First-principles data

[r²SCAN+rVV10] OH on fluorinated monoclinic ZrO₂(1̄11) with 18.0 F/nm², coverage 0.75 per nm², intact (remark: the surface is metastable, as it has a lower form): shortest O-Zr bond length between adsorbate and surface = 2.27 angstrom, shortest O-H···F hydrogen bond length, from adsorbate H to acceptor F = 1.65 angstrom, largest O-H bond length change upon adsorption = 0.017 angstrom